Simulation summary

1. one Pt atom on free-standing monolayer 1T-HfS2 with one S vacancy in the upper face: rev-vdW-DF2 on r2SCAN+rVV10 geometries (remark: not checked against measurements) penetration barrier from above, relative to the landing site 2.89 eV, activation energy for passing through the sheet from below, starting from the landing site 0.80 eV
2. lone aluminum (Al) atom on free-standing pristine monolayer 1H-WSe2, lattice stretched 2% in both in-plane directions: r2SCAN+rVV10 (remark: not checked against measurements; the saddle is unconfirmed) permeation barrier across the sheet, referenced to the landing site 1.72 eV
3. single Mo atom on suspended pristine graphene, 4% biaxial tension applied: rev-vdW-DF2 on r2SCAN+rVV10 geometries (remark: not checked against measurements; assumes that the spin changes freely) permeation barrier across the sheet, referenced to the landing site 4.26 eV
4. one silver atom on free-standing monolayer 1H-MoS2 with oxygen in place of one sulfur of the upper face: r2SCAN+rVV10 (remark: not checked against measurements) penetration barrier from above, relative to the landing site 6.15 eV, activation energy for passing through the sheet from below, starting from the landing site 6.07 eV
5. one Pt atom on free-standing monolayer h-BN with a single B vacancy, at 6% biaxial tension: r2SCAN+rVV10 (remark: not checked against measurements; leaving the opening costs more) permeation barrier across the sheet, referenced to the landing site 0.38 eV
6. one In atom on free-standing monolayer h-BN with a V_B + 3 O complex (single B vacancy, 3 rim atoms replaced by O): RPBE on r2SCAN+rVV10 geometries (remark: not checked against measurements) permeation barrier across the sheet, referenced to the landing site 4.92 eV
7. Y adatom on a free-standing 1T-SnS2 monolayer containing a single top-layer S vacancy: HSE06+rVV10 on r2SCAN+rVV10 geometries (remark: not checked against measurements; a trap on the path costs more to leave; from below, a trap on the path costs more to leave) penetration barrier from above, relative to the landing site 0.73 eV, activation energy for passing through the sheet from below, starting from the landing site 1.67 eV
8. one Sb atom on unsupported 1H-MoS2 monolayer with three S columns removed around a single ring: rev-vdW-DF2 on r2SCAN+rVV10 geometries (remark: not checked against measurements; leaving the opening costs more) permeation barrier across the sheet, referenced to the landing site 1.77 eV
9. one Mg atom on defect-free freestanding single-layer 1H-MoTe2: r2SCAN+rVV10 (remark: not checked against measurements) permeation barrier across the sheet, referenced to the landing site 1.89 eV
10. free-standing monolayer 1H-MoS2 with a 21.8°, Mo-Mo-bonded 5-7 tilt boundary and one adsorbed Au atom: HSE06+rVV10 on r2SCAN+rVV10 geometries (remark: not checked against measurements) permeation barrier across the sheet, referenced to the landing site 1.88 eV
11. one In atom on free-standing nanoporous graphene with a pore made by removing one carbon hexagon, its 6 rim atoms replaced by N: HSE06+rVV10 on r2SCAN+rVV10 geometries (remark: not checked against measurements; leaving the opening costs more) permeation barrier across the sheet, referenced to the landing site 0.23 eV
12. one W atom on free-standing monolayer h-BN with a four-atom hole (one N and its three neighbours) whose 6 rim atoms are replaced by O: r2SCAN+rVV10 (remark: not checked against measurements; assumes that the spin changes freely) permeation barrier across the sheet, referenced to the landing site 1.46 eV
13. single K atom on freestanding pristine monolayer GaS: r2SCAN+rVV10 (remark: not checked against measurements) permeation barrier across the sheet, referenced to the landing site 4.12 eV
14. Ni adatom on a free-standing 1T-HfS2 monolayer containing a single top-layer S vacancy: r2SCAN+rVV10 (remark: not checked against measurements) penetration barrier from above, relative to the landing site 1.63 eV, activation energy for passing through the sheet from below, starting from the landing site 1.60 eV
15. single Cd atom on freestanding 1H-phase WSe2 monolayer with two Se vacancies on opposite faces at nearest sites: r2SCAN+rVV10 (remark: not checked against measurements) permeation barrier across the sheet, referenced to the landing site 2.77 eV
16. one Hf atom on a free-standing trigonal-prismatic (1H) MoSe2 monolayer missing one Se atom from its upper face: HSE06+rVV10 on r2SCAN+rVV10 geometries (remark: not checked against measurements; from below, a trap on the path costs more to leave; the highest hop lies on one face, not in the crossing; assumes that the spin changes freely; leaving the opening costs more) penetration barrier from above, relative to the landing site 4.26 eV, activation energy for passing through the sheet from below, starting from the landing site 0.05 eV